Compound	System	Theory	Remark	Result
decomposition of Si2Cl6* to SiCl2SiCl3* + Cl* over silicon-terminated NbSi2(10-12) with preadsorbed bromine (5.2 atoms/nm²)	1.53 nm² cell	harmonic transition-state theory on r2SCAN+rVV10//rev-vdW-DF2	the same calculation in rev-vdW-DF2 missed its lab check on clean surfaces' barriers; DFT didn't follow the whole path; may be too fast, as any rise to the separated fragments isn't counted	common logarithm of the reaction probability per surface collision from the gas phase at 300 °C, layer blocking not included -9.8
dissociation of adsorbed Si2H6 into 2 SiH3* on Si-terminated tetragonal WSi2(112) precovered with 8.0 Cl atoms nm⁻²	1.24 nm² cell	harmonic transition-state theory on rev-vdW-DF2	this method missed its lab check on clean surfaces' barriers; the layer has a lower arrangement that the search missed; the surface itself rearranges; may include a further rebuilding of the surface; no saddle, and the path may rise further	common logarithm of the reaction probability per surface collision from the gas phase at 300 °C, layer blocking not included -23.1
reaction Ti(N(CH3)2)4* → Ti(CH3NCH2)(N(CH3)2)3* + H* on Si-terminated C54-TiSi2(111) precovered with 13.2 H per nm²	1.82 nm² cell	harmonic transition-state theory on r2SCAN+rVV10//rev-vdW-DF2	the same calculation in rev-vdW-DF2 missed its lab check on clean surfaces' barriers; the layer has a lower arrangement that the search missed; the surface itself rearranges; counts from the reactant's rearranged layer; the search may have missed a lower arrangement of the layer; may include a further rebuilding of the surface; any barrier to entering the layer is left out; may be too fast, as any rise to the separated fragments isn't counted	common logarithm of the reaction probability per surface collision from the gas phase at 300 °C, layer blocking not included -5.4
reaction Cu(hfac)2* → Cu(CF3C(O)CC(CF3)O)(hfac)* + H* on Al-terminated θ-CuAl2(001) precovered with 1.6 CH3CH(CH2)CH3 per nm²	1.83 nm² cell, hfac: hexafluoroacetylacetonate	harmonic transition-state theory on optB88-vdW//rev-vdW-DF2	the same calculation in rev-vdW-DF2 missed its lab check on clean surfaces' barriers; the layer has a lower arrangement that the search missed; the surface itself rearranges; the layer rearranges into a lower form than its reference; may be too fast, as any rise to the separated fragments isn't counted	common logarithm of the reaction probability per surface collision from the gas phase at 300 °C, layer blocking not included 0.0
dissociation of adsorbed Si2Cl6 into 2 adsorbed SiCl3 on the Si-terminated CoSi2(111) surface precovered with 5.4 Co per nm²	1.12 nm² cell	harmonic transition-state theory on RPBE//rev-vdW-DF2	the path may rise further; only an estimate, as no saddle converged; may be too fast, as any rise to the separated fragments isn't counted	log10 of the reaction probability per gas-surface collision at 300 °C -9.5
reaction Ir(hfac)(CO)2* → Ir(CO)2* + hfac* on Ir(111) precovered with 11.2 Al per nm²	1.61 nm² cell, hfac: hexafluoroacetylacetonate	harmonic transition-state theory on optB88-vdW//rev-vdW-DF2	the same calculation in rev-vdW-DF2 missed its lab check on clean surfaces' barriers; the surface itself rearranges; the search may have missed a lower arrangement of the layer; the saddle is mainly another motion than the bond's breaking; may be too fast, as any rise to the separated fragments isn't counted; further bonds break past the saddle	log10 of the reaction probability per gas-surface collision at 300 °C 0.0
CH3CH(CH3)OH* dissociation to CH3C(CH3)OH* and H* on Rh(111) with 1.9 preadsorbed methylcyclopentadienyl groups per nm²	1.57 nm² cell	harmonic transition-state theory on optB88-vdW//rev-vdW-DF2	the same calculation in rev-vdW-DF2 missed its lab check on clean surfaces' barriers; any barrier to entering the layer is left out; may be too fast, as any rise to the separated fragments isn't counted	common logarithm of the reaction probability per surface collision from the gas phase at 300 °C, layer blocking not included -2.9
the reaction RuOF4* → RuF4* + O* on Ru(0001) precovered with 13.8 Al per nm²	1.02 nm² cell	harmonic transition-state theory on RPBE//rev-vdW-DF2	no saddle, as the path falls straight to the products; may be too fast, as any rise to the separated fragments isn't counted; further bonds break past the saddle	log10 of the reaction probability per gas-surface collision at 300 °C 0.0
the reaction MoO2(acac)2* → MoO2(CH3C(O)CC(CH3)O)(acac)* + H* on Mo(110) precovered with 9.1 NH per nm²	1.75 nm² cell, acac: acetylacetonate	harmonic transition-state theory on r2SCAN+rVV10//rev-vdW-DF2	the same calculation in rev-vdW-DF2 missed its lab check on clean surfaces' barriers; the layer has a lower arrangement that the search missed; the layer rearranges into a higher form than its reference, and a lower one may exist; any barrier to entering the layer is left out; may be too fast, as any rise to the separated fragments isn't counted	common logarithm of the reaction probability per surface collision from the gas phase at 300 °C, layer blocking not included 0.0
reaction Si2H6* → SiH3SiH2* + H* on Si-terminated TaSi2(10-12) precovered with 7.9 CH3 per nm²	1.53 nm² cell	harmonic transition-state theory on r2SCAN+rVV10//rev-vdW-DF2	the same calculation in rev-vdW-DF2 missed its lab check on clean surfaces' barriers; the layer has a lower arrangement that the search missed; the layer rearranges into a higher form than its reference, and a lower one may exist; the barrier may be too low, as DFT didn't follow the whole path; any barrier to entering the layer is left out	common logarithm of the reaction probability per surface collision from the gas phase at 300 °C, layer blocking not included -3.0
RuCl2(CO)3* → RuCl(CO)3* + Cl* on Al-terminated RuAl(100) with 14.9 Al/nm² preadsorbed	1.07 nm² cell	harmonic transition-state theory on RPBE//rev-vdW-DF2	the layer is metastable; a lower path, on which other bonds change too, may exist; may be too fast, as any rise to the separated fragments isn't counted	log10 of the reaction probability per gas-surface collision at 300 °C 0.0
the reaction Si2H6* → SiH3SiH2* + H* on Si-terminated tetragonal MoSi2(112) precovered with 16.9 F per nm²	1.24 nm² cell	harmonic transition-state theory on rev-vdW-DF2	this method missed its lab check on clean surfaces' barriers; the layer has a lower arrangement that the search missed; the surface itself rearranges; the layer rearranges into a higher form than its reference, and a lower one may exist; may include a further rebuilding of the surface	common logarithm of the reaction probability per surface collision from the gas phase at 300 °C, layer blocking not included -12.5
reaction Si2Cl6* → SiCl2SiCl3* + Cl* on Si-terminated PtSi(011) (axes b < a < c) precovered with 3.8 CH3 per nm²	1.58 nm² cell	harmonic transition-state theory on RPBE//rev-vdW-DF2	DFT didn't follow the whole path; may be too fast, as any rise to the separated fragments isn't counted	common logarithm of the reaction probability per surface collision from the gas phase at 300 °C, layer blocking not included -17.9
reaction MoO2Cl2* → MoOCl2* + O* on Si-terminated Mo3Si(110) precovered with 7.4 CH3 per nm²	1.35 nm² cell	harmonic transition-state theory on rev-vdW-DF2	this method missed its lab check on clean surfaces' barriers; the layer has a lower arrangement that the search missed; the barrier may be far too high, as the path may not begin at the reactant's lowest pose; the layer rearranges into a higher form than its reference, and a lower one may exist; the barrier may be far too high, as the top wasn't joined to the reactant; no saddle, as the path falls straight to the products; may be too fast, as any rise to the separated fragments isn't counted	common logarithm of the reaction probability per surface collision from the gas phase at 300 °C, layer blocking not included -2.0
the reaction Co(CH2CHCH2)(CO)3* → Co(CH2CHCH)(CO)3* + H* on Co/Si-terminated CoSi(100) precovered with 6.4 Cl per nm²	1.56 nm² cell	harmonic transition-state theory on optB88-vdW//rev-vdW-DF2	the same calculation in rev-vdW-DF2 missed its lab check on clean surfaces' barriers; the barrier may be too high, as the path starts above the reactants' lowest state; the surface itself rearranges; the layer rearranges into a higher form than its reference, and a lower one may exist; any barrier to entering the layer is left out; may be too fast, as any rise to the separated fragments isn't counted	common logarithm of the reaction probability per surface collision from the gas phase at 300 °C, layer blocking not included -6.8
reaction NiCp(NO)* → Ni(cyclo[CCHCHCHCH])(NO)* + H* on Ni-terminated δ-Ni2Si(100) (axes b < a < c) precovered with 7.6 H per nm²	1.05 nm² cell	harmonic transition-state theory on RPBE//rev-vdW-DF2	the barrier may be too high, as the path starts above the reactants' lowest state; the layer rearranges into a higher form than its reference, and a lower one may exist; may be too fast, as any rise to the separated fragments isn't counted	common logarithm of the reaction probability per surface collision from the gas phase at 300 °C, layer blocking not included -9.2
decomposition of surface-bound IrCl3 to surface-bound IrCl2 and Cl on Si-terminated IrSi(011) (b < a < c) bearing an H precoverage of 12.7 per nm²	1.57 nm² cell	harmonic transition-state theory on RPBE//rev-vdW-DF2	the barrier may be too high, as the path starts above the reactants' lowest state; no saddle, and the path may rise further; may be too fast, as any rise to the separated fragments isn't counted	common logarithm of the reaction probability per surface collision from the gas phase at 300 °C, layer blocking not included 0.0
reaction AlH3(N(CH3)3)* → AlH3* + N(CH3)3* on Al-terminated Al3Ti(110) precovered with 15.0 F per nm²	1.4 nm² cell	harmonic transition-state theory on optB88-vdW//rev-vdW-DF2	the same calculation in rev-vdW-DF2 missed its lab check on clean surfaces' barriers; the surface itself rearranges; counts from the reactant's rearranged layer; may include a further rebuilding of the surface; may be too fast, as any rise to the separated fragments isn't counted	common logarithm of the reaction probability per surface collision from the gas phase at 300 °C, layer blocking not included -8.0
reaction Rh(CH2CHCH2)(CO)2* → Rh(CO)2* + CH2CHCH2* on Si-terminated MnP-type RhSi(011) (axes b < a < c) precovered with 7.6 CH3 per nm²	1.58 nm² cell	harmonic transition-state theory on RPBE//rev-vdW-DF2	the saddle has no imaginary mode on a rigid slab; the layer rearranges into a higher form than its reference, and a lower one may exist; the search may have missed a lower arrangement of the layer; may be too fast, as any rise to the separated fragments isn't counted	common logarithm of the reaction probability per surface collision from the gas phase at 300 °C, layer blocking not included -31.4
the reaction AlI3* → AlI2* + I* on Al/Ni-terminated NiAl(110) precovered with 3.2 PF3 per nm²	0.94 nm² cell	harmonic transition-state theory on optB88-vdW//rev-vdW-DF2	the same calculation in rev-vdW-DF2 missed its lab check on clean surfaces' barriers; the saddle has no imaginary mode on a rigid slab; the layer rearranges into a higher form than its reference, and a lower one may exist; any barrier to entering the layer is left out; an earlier saddle may be higher; may be too fast, as any rise to the separated fragments isn't counted	common logarithm of the reaction probability per surface collision from the gas phase at 300 °C, layer blocking not included 0.0
RuCl2(CO)3* → RuCl(CO)3* + Cl* on CsCl-type RuSi(110), Ru/Si termination, 3.1 N(CH3)2 per nm² precoverage	0.97 nm² cell	harmonic transition-state theory on optB88-vdW//rev-vdW-DF2	the same calculation in rev-vdW-DF2 missed its lab check on clean surfaces' barriers; the barrier may be too high, as the path starts above the reactants' lowest state; the surface itself rearranges; may be too fast, as any rise to the separated fragments isn't counted	common logarithm of the reaction probability per surface collision from the gas phase at 300 °C, layer blocking not included 0.0